First-principles data

Formula	Symmetry	Case	Functional	Remark	Result
trimethylsilylated α-cristobalite SiO$_2$(101) with 2.4 OSiMe3 and 2.4 OH per nm²	-	etch step (*O)Si(CH3)3 + SF4(g) → (*O)SiF(CH3)2 + CH3(SF3)(g) (SF4 replacing CH3), 1.63 nm² cell	rev-vdW-DF2//r²SCAN+rVV10	not checked against measurements; a better way to the gas may need less	reaction energy of the product desorption step 0.51 eV
amorphous oxide with a metal composition of In:Ga:Zn = 3:1:2	-	O atom (neighbours Zn at 1.98 Å (which has 4 O), Zn at 1.99 Å (5 O), In at 2.12 Å (6 O), In at 2.26 Å (5 O)), defect-free, quenched sample 6	r²SCAN ΔSCF	not checked against measurements; a learned potential made the glass	core-electron binding energy shift ΔCEBE of O 1s from the O mean in the defect-free film 0.02 eV
elementary step RuH(PF$_3$)$_3$* + * → RuH(PF$_3$)$_2$* + PF$_3$* on Al-terminated RuAl(100)	-	-	harmonic transition-state theory on rev-vdW-DF2	this method missed its lab check on barriers; an adsorbate has partly split; only an estimate, as no saddle converged	log10 of the reverse rate coefficient in s⁻¹ per surface site at 300 °C, for unit coverages of the reacting species -2.6
P42/nmc tetragonal HfO$_2$:(Gd,F), Gd on 6.25% of cation sites, F on 3.12% of anion sites	-	stress-free, one quasi-random Hf30Gd2O62F2 cell	r2SCAN	the same calculation in r2SCAN+rVV10 missed its lab check; the tetragonal cell is distorted, and is tetragonal only on average	average clamped static dielectric constant 44.8; smallest principal component of the clamped static dielectric tensor 19.0; intermediate principal static dielectric constant (strain-clamped) 47.5; largest eigenvalue of the static dielectric tensor at fixed strain 67.9
gas-phase dissociative electron attachment e⁻ + Ti(OMe)3 → Ti(OMe)2 + OCH3⁻	-	-	B2GP-PLYP-D3(BJ)//ωB97X-D3(BJ)	not checked against measurements	minimum energy thermochemically required for the reaction at 0 K 3.15 eV
SiH2(NEt2)2 adsorbed on TiN(111), with a full layer of NH in the places of the next N	-	coverage 0.68 per nm², intact	vdW-DF2	not checked against measurements; an idealized termination	E$_{ad}$ (negative values indicate attraction to the surface) -0.69 eV
aqueous cleavage of the Si-N bond of Si(NH2)3-NH2 (a cluster model of silicon nitride) by HO2⁻ (keeping its O-O bond)	-	3 further explicit waters, etchant at 1 mol/L, associative path	ωB97M-V/C-PCM//B3LYP-D4	this method missed its lab check	G(reactant complex) − G(separated reactants) at 25 °C 28.6 kJ mol⁻¹; activation free energy from the separated reactants to the first transition state (Si–O bond formation) at 25 °C 62.2 kJ mol⁻¹; ΔG for forming the first intermediate, an adduct, from the separate reactants at 25 °C 42.3 kJ mol⁻¹; Gibbs energy ΔG of the 2nd intermediate (addition complex) relative to the infinitely separated reactants at 25 °C 25.5 kJ mol⁻¹; G$_{rel}$ of the 3rd intermediate (adduct, T = 25 °C, zero at isolated reactants) 28.1 kJ mol⁻¹; Gibbs free energy of TS3 (Si-N bond cleavage) relative to the separated reactants at 25 °C 26.3 kJ mol⁻¹
β-Si$_3$N$_4$(10$\bar{1}$0) surface bearing 4.5 NH$_2$ and 4.5 NH per nm², with adsorbed HCl	-	coverage 0.76 per nm², reacted: split into Cl (unbound) and H (on N), 1 Cl-H bond opened	ωB97M-V//r²SCAN+rVV10	not checked against measurements; other products may be lower	adsorption energy with surface reaction, referenced to the gas-phase molecule (exothermic negative) -1.44 eV
cleavage of iodine from surface-bound SiI$_3$, with SiI$_2$ and I both staying adsorbed, on NbSi$_2$(10$\bar{1}$2) terminated by silicon	-	-	optB88-vdW//rev-vdW-DF2	not checked against measurements; the surface itself rearranges	ΔE$_r$ (each adsorbed species calculated separately) -0.49 eV
gas-phase AlH$_2$(CF$_3$) fragmenting into AlH(CF$_3$) and atomic hydrogen	-	-	CCSD(T)//ωB97X-D3(BJ)	not checked against measurements	bond dissociation energy at 0 K 3.60 eV
Ta	P4$_2$/mnm, no. 136	$\mathrm{Co_{i}}$ diffusion	RPBE on r²SCAN geometries	not checked against measurements	solution energy at the highest saddle point, relative to bulk Co 2.34 eV
4-formula-unit SrTiO$_3$ perovskite supercell with 1 Hf substituted for Ti	-	(001) film clamped to the lattice of SrMoO3, space group P1, pseudocubic axes a ≤ b, single domain at 0 K and fixed strain	LDA	the same calculation in r2SCAN+rVV10 missed its lab check; for one orientation of the dopants; the cell is polar, so this may be a frozen ferroelectric's response; omits the quantum motion that keeps real SrTiO3 non-polar	⟨ε$_s$⟩ 84.1; out-of-plane static κ 63.1; a-axis static dielectric constant 85.6; total (electronic + ionic) dielectric constant along b 104; zero-frequency relative permittivity for E ∥ c 63.1
Al vacancy on Al-terminated θ-CuAl2(211)	-	ideal cut, lowest-energy termination	RPBE	the same calculation in r2SCAN missed its lab check on pure metals' adatoms; this ideal face wouldn't be stable in equilibrium	migration barrier along [$\bar{1}$11] 0.42 eV; Arrhenius activation energy for diffusion (formation + migration) in direction [$\bar{1}$11], stoichiometric material at 300 °C 0.77 eV; migration barrier perpendicular to [$\bar{1}$11] 0.52 eV; activation energy for diffusion perpendicular to [$\bar{1}$11] (formation + migration), stoichiometric crystal at 300 °C 0.87 eV
an isolated pair of neutral Kr and Xe atoms	-	lowest electronic state found, head-on collision, by centre-of-mass energy	scalar-relativistic ωB97M-V	the same calculation in r2SCAN missed its lab check on noble gases' repulsion below 80 eV	apsis of the collision at 1 eV 2.830 Å; apsis of the collision at 3 eV 2.484 Å; apsis of the collision at 10 eV 2.073 Å; apsis of the collision at 30 eV 1.673 Å; apsis of the collision at 100 eV 1.276 Å; apsis of the collision at 300 eV 0.962 Å
polar Pca2₁ phase of Hf$_{0.25}$Zr$_{0.75}$O$_2$ with 6.25 cat.% Ge	-	stress-free, one quasi-random Zr23Hf7Ge2O64 cell, uniform polarization reversal through the tetragonal structure	LDA	the same calculation in r2SCAN+rVV10 missed its lab check; real films switch at far lower fields	intrinsic coercive field from the maximum slope of the switching path, forward 11.1 MV/cm; intrinsic coercive field from max. dE/dP along the path, backward switching 9.7 MV/cm
amorphous In-Ga oxide (In:Ga = 1:5)	-	Ga atom (bonded to 4 O at 1.80 to 1.87 Å), defect-free, quenched sample 2	HSE06 on r²SCAN geometries	such values missed their lab check; a learned potential made the glass	C_Q(⁷¹Ga) 18.4 MHz
clean (110) surface of NiAl	-	surface Al atom (bonded to 6 Ni and 4 Al, and to Ga of the adsorbate; 0.1 Å above the adsorbate-free surface's top heavy atom) beside intact adsorbed GaEt3, coverage 1.08 per nm²	RPBE ΔSCF on r²SCAN+rVV10 geometries	its lab check passed, but had no case like this; at best metastable, as a reacted form is lower	ΔE$_B$(Al 2p3/2) relative to the substrate line 0.33 eV
fluorinated beta-Ga$_2$O$_3$(010), 11.6 F/nm²	-	reaction Ga* + 3 F* + PMe3(g) → Ga vacancy + GaF3(PMe3)(g) at a top Ga atom (originally bonded to 3 F and 2 O), 1.37 nm² cell	r²SCAN+rVV10	not checked against measurements; the surface is metastable, as it has a lower form	energy change of the overall reaction per etched atom 3.12 eV
Ca and Si co-doped wurtzite AlN (16.7% and 16.7% of cation sites, respectively)	-	(0001) film at -2% biaxial strain, one quasi-random Al32Ca8Si8N48 cell	r²SCAN+rVV10	not checked against measurements	clamped static relative permittivity perpendicular to the c axis 8.76; clamped static relative permittivity along the c axis 10.95
LaRuSi3	I4mm	r2SCAN structure	HSE06	-	areal ballistic conductance for transport normal to the (001) plane 0.518 ×10¹⁵ S/m²; areal ballistic conductance for transport normal to the (100) plane 0.388 ×10¹⁵ S/m²; areal ballistic conductance for transport normal to the (110) plane 0.368 ×10¹⁵ S/m²; areal ballistic conductance for transport normal to the (101) plane 0.414 ×10¹⁵ S/m²; areal ballistic conductance for transport normal to the (111) plane 0.387 ×10¹⁵ S/m²
H-decorated Σ5 (210)[001] symmetric tilt GB in face-centred cubic Ir	-	interstitial, 6.05 solute atoms per nm²	PBEsol + Landauer transport	the same calculation in r2SCAN missed its lab check on pure metals' clean boundaries	ΔRA relative to the clean boundary -0.020 fΩ m²; area-normalized resistance 0.431 fΩ m²; average probability of electron reflection 47.1 %; area-normalised Landauer conductance, G/A 1.093 ×10¹⁵ S/m²
the reaction CCHCHCCCHO* → CCHCHCCCO* + H* on Mo(111)	-	-	harmonic transition-state theory on r²SCAN+rVV10//rev-vdW-DF2	the same calculation in rev-vdW-DF2 missed its lab check on barriers	log10 k$_f$(200 °C) in s⁻¹ 8.0; log10 k$_f$(300 °C) in s⁻¹ 8.9; log10 k$_f$(400 °C) in s⁻¹ 9.6; log10 of the reverse rate coefficient in s⁻¹ per surface site at 300 °C, for unit coverages of the reacting species 4.5
single Y atom on freestanding 1T-PtSe$_2$ monolayer with one Se vacancy in the top Se layer	-	-	RPBE on r²SCAN+rVV10 geometries	the same calculation in r2SCAN+rVV10 missed its lab check	saddle-point energy for passing through, measured from the free-atom limit -3.95 eV; energy of the penetration transition state referenced to the adatom on the pristine sheet -0.42 eV
gaseous PH(tBu)⁺	-	singlet, rearranged, cation of: (tert-butyl)hydridophosphorus	ωB97X-D3(BJ)	-	vibrational zero-point energy 3.530 eV
180° domain wall on the (10$\bar{1}$0) plane in wurtzite ZnS	-	the zigzag inversion boundary IDB*, at -2% biaxial strain across the polar axis	r2SCAN	not checked against measurements	E$_{DW}$ 180.7 mJ/m²; areal energy barrier for rigid domain-wall motion by one step 284.4 mJ/m²; polarisation difference between the two domains separated by the wall 134.4 μC/cm2
gaseous AlMe2(NSi2H6)	-	name: (disilylamido)dimethylaluminium	B2GP-PLYP-D3(BJ)//ωB97X-D3(BJ)	-	first vertical ionization energy 9.63 eV
bare Ru(0001)	-	tetrakis(tert-butoxo)hafnium adsorbed on a full inhibitor layer of butanethiol (bound by BuSH → C4H9S* + ½ H2; 5.7 per nm²), less one molecule per cell,, 1.57 nm² cell	r²SCAN+rVV10	-	nearest-neighbour distance from the molecule's Hf to inhibitor H 3.46 Å; height of the precursor Hf atom above the topmost heavy atom of the undisturbed layer 3.4 Å; Bader net charge of the adsorbate 0.01 e
the aqueous cleavage of the Si-N bond of Si(NH2)3-NH2 (a cluster model of silicon nitride) by water (helped by F⁻)	-	3 further explicit waters, etchant at 1 mol/L, associative path	DLPNO-CCSD(T)/CBS//B3LYP-D4 plus ωB97M-V/SMD solvation	this method missed its lab check	G(reactant complex) − G(separated reactants) at 25 °C 24.9 kJ mol⁻¹; activation free energy from the separated reactants to the first transition state (Si–O bond formation) at 25 °C 102.2 kJ mol⁻¹; G$_{rel}$ of the intermediate (adduct, 25 °C, separated reactants as reference) 13.6 kJ mol⁻¹; ΔG$_{TS2}$ relative to the free reactants (Si-N breaking, T = 25 °C) 29.8 kJ mol⁻¹; relative Gibbs energy of the post-reaction complex (25 °C, separated reactants as zero) -21.0 kJ mol⁻¹
AlHMe2 adsorbed on amorphous Al2O3 with 7.2 OH per nm²	-	coverage 0.90 per nm², intact	rev-vdW-DF2//r²SCAN+rVV10	not checked against measurements; one small patch, and a learned potential made the glass; counts from the monomer, though the vapour can be largely dimers; the surface is metastable, as it has a lower form; a bond of the surface opens	E$_{ad}$ (negative values indicate attraction to the surface) -1.83 eV
O vacancy with 2 added H atoms near the amorphous Al$_2$O$_3$/bixbyite In$_2$O$_3$(001) interface	-	7.3 Å into the bixbyite In2O3 from interface 1	TASK	one site in one model; the passivant doesn't stay bonded at the defect; an unsure charge correction; the same calculation in HSE06 missed its lab check	ε(+4/+2) above E$_V$ of bixbyite In$_2$O$_3$ 1.51 eV
SiC	P63mc	4H polytype, in shear on (0001) along [2-1-10], other stresses relaxed	r2SCAN	-	volumetric strain at a shear strain of 21% -0.5 %; volumetric strain at a shear strain of 24.5% -0.7 %; volumetric strain at a shear strain of 28% -1.1 %; volumetric strain at a shear strain of 31.5% -1.6 %; volumetric strain at a shear strain of 33.2% -1.9 %; volumetric strain at a shear strain of 34.1% -2.1 %
gas-phase dissociative electron attachment e⁻ + TiF4(SMe2) → TiF3(SMe2) + F⁻	-	-	B2GP-PLYP-D3(BJ)//ωB97X-D3(BJ)	not checked against measurements	minimum energy thermochemically required for the reaction at 0 K 2.07 eV